DFT results

According to HSE06, the (11-20) surface of RuCoNi2 (No. 166) (d_slab = 5.1 Å) (remark: doubtful) has a work function of 4.13 eV.
According to HISS, ScNb2Si2 (No. 127) has a density of states within about 0.2 eV of the Fermi level of 0.256 states/eV per atom.